Computed values

NdVAsO (P4/nmm, No. 129) by r²SCAN => enthalpy of formation -2.06 eV per atom
yttrium tantalum fluoride YTaF₈ (Pc, No. 7) by r2SCAN+rVV10 => enthalpy of formation -3.90 eV per atom
K₃Mg₃Co₅Te₄O₂₄ (P312, No. 149), nonmagnetic calculation by r2SCAN+rVV10 => enthalpy of formation -1.63 eV per atom
TiAu₆ intermetallic (Pnma, No. 62) by r²SCAN => enthalpy of formation -0.21 eV per atom
SrPb₂ intermetallic (P-3m1, No. 164) by r2SCAN+rVV10 => enthalpy of formation -0.51 eV per atom
copper indium oxide Cu₃InO₆ (P-3m1, No. 164) by r²SCAN => enthalpy of formation -0.83 eV per atom
strontium calcium silver fluoride SrCaAgF₅ (Cmcm, No. 63) by r²SCAN => enthalpy of formation -3.45 eV per atom
ordered CaTe₀.₂S₀.₈ (R-3m, No. 166) by r2SCAN+rVV10 => enthalpy of formation -2.34 eV per atom
Mg2VO3 (Pmma) by r2SCAN+U => enthalpy of formation -2.71 eV per atom
magnesium tantalum oxide MgTaO₃ (I-4m2, No. 119) by r²SCAN => enthalpy of formation -2.72 eV per atom
CaNF (P-3m1, No. 164) by r²SCAN => enthalpy of formation -2.29 eV per atom
platinum scandium sulfide PtSc₂S₄ (P2₁/c, No. 14) by r2SCAN+rVV10 => enthalpy of formation -1.59 eV per atom